Calculated properties

[r²SCAN] amorphous In-Zn oxide (In:Zn = 1:1), O atom (bonded to 3 In; 2.67 Å from the defect) at an O vacancy (charge +2; the missing O was bonded to 4 In; nearest metals In at 2.1 Å, In at 2.3 Å, In at 2.6 Å, In at 2.7 Å and Zn at 3.0 Å) (remark: such values missed their lab check; a learned potential made the glass; includes a lasting rearrangement of the glass): NQCC C_Q for ¹⁷O = 4.43 MHz, η (EFG) = 0.13
[harmonic transition-state theory on rev-vdW-DF2] surface reaction cyclo[C(CH2CH3)CH2CH2CH2CH2CH2](ads) → cyclo[C(CH2CH3)CH2CH2CH2CH2CH](ads) + H(ads) on Ru(0001) (remark: this method missed its lab check on barriers): log10(k_1/s⁻¹), forward step, T = 200 °C = 7.9, log10(k_1/s⁻¹), forward step, T = 300 °C = 8.8, log10(k_1/s⁻¹), forward step, T = 400 °C = 9.4, log10 of the site-normalized backward rate constant in s⁻¹ at unit coverages, 300 °C = 2.2
[r²SCAN] a Si dangling bond (backed by three C) with P in place of the Si near the interface of SiO2 on the polar faces of 4H-SiC (model 3), 0.7 Å into the 4H-SiC from interface 1, the Si face, (0001), of 4H-SiC against SiO2 (remark: one site in one model; one charge is only metastable; the same calculation in HSE06 missed its lab check): trap energy E_T − E_V for the +2/+1 transition, with E_V of 4H-SiC = -0.44 eV
[r²SCAN] ZrN in Fm-3m, freestanding 0.49-nm-thick (110)-oriented thin film, number of atomic layers N = 3 (remark: magnetic here, unlike the bulk, perhaps spuriously): max. site magnetic moment = 0.24 μB, minimum local magnetic moment (negative if antiparallel to the largest) = -0.02 μB, signed sum of atomic magnetic moments in the 6-atom cell = 0.43 μB
[ωB97X-D3(BJ)] gaseous GeF(NH2)2, name: diamidofluorogermanium: net Hirshfeld charge on the Ge atom = 0.43 e, net Hirshfeld charge on the F atom = -0.27 e, minimum Hirshfeld fragment charge q(NH₂) of one amido ligand = -0.10 e, most positive Hirshfeld fragment charge of an amido ligand = -0.06 e, net Hirshfeld spin population at the Ge site = 0.64, net Hirshfeld spin population at the F site = 0.07
[r²SCAN+rVV10//rev-vdW-DF2] NH-precovered Rh(111) (4.0 NH per nm²) with adsorbed RhCl(CO)2, simulation cell of 1.01 nm² in the surface plane (remark: the same calculation in rev-vdW-DF2 missed its lab check on clean surfaces; the slab's lower magnetic state isn't used): binding energy to the surface (negative if bound) = -3.95 eV, ΔE_ads relative to the clean surface (positive = weaker adsorption) = 0.18 eV
[r²SCAN on r²SCAN+rVV10 geometries] dimerized (100) surface of Si0.5Ge0.5 with (2×1) periodicity and one hydrogen atom adsorbed on each dimer atom, C atom (in C4F6; bonded to 2 C and F; one of 2 alike) of reacted hexafluorobutadiene (inserted into a surface Ge-Si bond), coverage 0.82 × 10¹⁴ cm⁻² (remark: one random arrangement of the alloy; other products may be lower; less sure, as electrons probably drifted into a level that the hole pulls down): Bader atomic charge q(C) in the core-hole final state, hole charge counted = -0.50 e, ΔN_Bader of the adsorbate (core-hole state minus ground state, overestimates charge transfer) = 0.32
[optB88-vdW//r²SCAN+rVV10] bare TiN(100), full inhibitor layer of ethanethiol (bound by EtSH → C2H5S* + ½ H2), 1.78 nm² cell, 5.0 molecules per nm² (remark: r2SCAN+rVV10 missed its lab check on layers' densities and losses): average reaction energy per molecule = -1.32 eV, reaction energy for re-adsorption of the most weakly bound molecule = -1.18 eV
[HSE06 on r²SCAN geometries] a-In–Ga–Zn–O with cation ratio In:Ga:Zn = 2:1:2, In atom (bonded to 6 O; to 5 O without the defect; 3.02 Å from the defect) at an O vacancy (charge +2; the missing O was bonded to 3 In; nearest metals In at 2.2 Å, In at 2.9 Å, In at 3.0 Å, Zn at 3.1 Å and Ga at 3.6 Å) (remark: such values missed their lab check, which had only other elements; a learned potential made the glass): ¹¹⁵In NMR quadrupolar coupling parameter C_Q = -329 MHz
[HSE06 (partly with r²SCAN force constants) + T-matrix and Boltzmann transport] baddeleyite-type HfO2, oxygen monovacancy (V_O), 4-fold coordinated O site, charge state 0, defect density 1e20 cm^-3, isotropic average (remark: the same calculation in r2SCAN missed its lab check; the host's anharmonic force constants fit less well than usual; a lower structure may have been missed; this charge state may not be the stable one): κ_L (300 K, boundary MFP 20 nm) = 5.17 W m⁻¹ K⁻¹, κ_L (300 K, boundary MFP 100 nm) = 7.98 W m⁻¹ K⁻¹, κ_L (300 K, boundary MFP 1000 nm) = 11.0 W m⁻¹ K⁻¹
[PBE0-D3(BJ)//ωB97X-D3(BJ)] the gas-phase dissociative ionization e⁻ + WO2F2 → WOF2 + O⁺ + 2 e⁻ (remark: not checked against measurements): thermochemical threshold at 0 K = 20.88 eV
[HSE06 on r²SCAN+rVV10 geometries] rutile cell of 8 TiO2 formula units in which germanium replaces 6 of the titanium atoms, one SQS supercell, lattice and ions fully relaxed (remark: not checked against measurements): E_form from 0.25 rutile-type TiO2 + 0.75 rutile-type GeO2 = 72.7 meV per formula unit
[transition-state theory on rev-vdW-DF2//r²SCAN+rVV10] amorphous Al2O3 with 7.2 OH per nm², reaction AlMe3 → AlMe2* + Me* (AlMe3 = trimethylaluminium) at a full inhibitor layer of aniline (bound by aniline + OH* → C6H6N* + H2O; 4.5 per nm²), less one molecule per cell,, 1.11 nm² cell, gas at 10 Pa (remark: not checked against measurements; one patch of a glass that a learned potential made; the slab has a lower form; with estimated vibrations): lg(k/s⁻¹) for the reaction starting from the adsorbed state, 250 °C = 4.1
[PBEsol ΔSCF on r²SCAN+rVV10 geometries] bare CoSi2(111), ending in a Si-Co-Si trilayer, I atom (bonded to Co and Si of the surface; one of 2 alike) of reacted SiH2I2 (split into SiH2 (on Co and Si) and 2 × I (on Co and Si)), coverage 0.91 per nm² (remark: its lab check passed, but had no case like this; other products may be lower): I 3d5/2 BE (vs. E_F, one-point calibration to experiment) = 619.49 eV
[LC-ωPBE-D3(BJ)/SMD//B3LYP-D4] the aqueous cleavage of the Si-Si bond of Si(OH)3-SiH2OH (a cluster model of silicon) by F⁻, 3 further explicit waters, etchant at 1 mol/L, associative path (remark: this method missed its lab check): relative Gibbs energy of the post-reaction complex (25 °C, separated reactants as zero) = -90.1 kJ mol⁻¹
[HSE06] β-MoSi2 in P6222, interstitial B, with the pure elements as reservoirs (remark: an unsure finite-size correction; a lower state may be missing; not checked against measurements): defect formation energy with E_F halfway between the VBM and CBM = 4.02 eV, most stable charge state with the Fermi level at midgap = 3 e, E_form at the VBM (q = +3) = 3.21 eV, E_form at the VBM (q = +2) = 3.54 eV, E_form at the VBM (q = +1) = 3.91 eV, E_form at the VBM (q = -1) = 4.84 eV